{"formula": "orthorhombic Pb₄SeS₂Te", "sg": "No. 65", "xc": "optB88-vdW", "remark": "doubtful: it includes the strain energy of another functional's geometry", "enthalpy of mixing ΔH_mix from the Cmmm end members Pb₄Se₃Te and Pb₄S₃Te [meV/atom]": 18.62}
{"formula": "orthorhombic Pb₄Se₂STe", "sg": "No. 65", "xc": "LAK", "remark": "doubtful: the cell and its end members may not have kept one structure", "enthalpy of mixing ΔH_mix from the Cmmm end members Pb₄Se₃Te and Pb₄S₃Te [meV/atom]": -6.564}